CH$_{2}$CHC(C)O* → CHCHC(C)O* + H* on Mo(321) by rev-vdW-DF2 (remark: not checked against measurements) -> reaction energy E$_{rxn}$, non-interacting separate adsorbates -0.57 eV
the reaction Ru(acac)(CO)* → Ru(CO)* + acac* on Ru(0001), acac: acetylacetonate by RPBE//rev-vdW-DF2 (remark: this method puts whole depositions too far uphill) -> reaction energy E$_{rxn}$, non-interacting separate adsorbates 0.92 eV